First-principles data

* Cu3AuAg2In4Sn2 in Fmm2, #42: r2SCAN energy of formation -0.02 eV/atom
* RhPtNi2 in I-4m2, #119, (1 0 0)-oriented surface, film thickness 5.5 Å: optB88-vdW (remark: doubtful: it includes the strain energy of another functional's geometry) surface energy 2.42 J/m2
* TaWN2 in Cmc2_1, #36, (1 1 0)-oriented surface, film thickness 4.1 Å: HISS calculated band gap 0.00 eV
* Ta4ZnC2P in P-6m2, #187, Si_C, 1 out of 8: r2SCAN substitution energy 3.25 eV
* HfZrSe2Te2 in Pm, #6, freestanding sheet, N = 4 layers: r2SCAN (remark: doubtful) electron affinity 5.02 eV
* NbW, (111) film, about 7 Å thick: r2SCAN work function 3.37 eV
* Ba2TiS3Se in Immm, Cl substituting for Se, 1 in 5: optPBE-vdW (remark: doubtful) net spin moment of the cell 0.103 μB, largest spin moment on one atom 0.023 μB
* Fe6Ga2Al in C2/m, #12: HSE06 calculated band gap 0.00 eV
* Mo2C in P-31m, #162: r2SCAN+rVV10 density of states within about 0.4 eV of the Fermi level 0.614 states/eV per atom
* Lu2Ge2O7 in C2/m, #12, (1 1 0)-oriented surface, film thickness 5.4 Å: PBEsol surface energy 1.09 J/m2
* Mg3Zr4 in P6_3/m, #176, (0001)-oriented surface, film thickness 5.0 Å: r2SCAN+rVV10 work function 3.88 eV
* CsSnS3, (110) film, about 7 Å thick: WC ionization energy 5.08 eV
* CsLiCdTe2 in I-4m2, Rb substituting for Cs, 1 in 9: DD-r2SCANH calculated widest gap near the Fermi level 3.042 eV, calculated gap between filled and empty levels 3.042 eV
* AuCuSi in F-43m, #216, V_Au⁰, 24-atom supercell: BEEF-vdW (remark: doubtful: the cell's symmetry or starting geometry may have kept it from a lower structure) density of states within about 0.4 eV of the Fermi level 0.384 states/eV per atom
* Cs4BeP2 in R-3m, #166, (10-10)-oriented surface, film thickness 8.6 Å: HISS+SOC (remark: doubtful: it includes the strain energy of another functional's geometry) surface energy 0.28 J/m2
* Ta3NbV6Si6 in Amm2, #38: HSE06 density of states within about 0.4 eV of the Fermi level 0.430 states/eV per atom